DFT results

harmonic transition-state theory on rev-vdW-DF2 predicts that the reaction AlH2(dmap)* → AlH(dmap)* + H* on Al/Cu-terminated θ-CuAl2(101) (dmap: 1-dimethylamino-2-propoxide) (remark: this method missed its lab check on barriers; the path may not begin at the reactant's pose) has a log10 of the site-normalized backward rate constant in s⁻¹ at unit coverages, 300 °C of 7.2 and a base-10 logarithm of the reactive sticking coefficient at 300 °C of 0.0.
DD-PBE0 on HSE06 geometries predicts that Os_{Ti} in rutile titanium(IV) oxide (charge +3, spin 1/2, about D2h symmetry, nucleus: O with 3 Ti at 1.93 to 2.00 Å, 3.5 Å from the atom with the most spin, mean of 4 alike) (remark: the sign means little, as η is near 1) has an eQV_zz/h at the ¹⁷O nucleus of 1.28 MHz.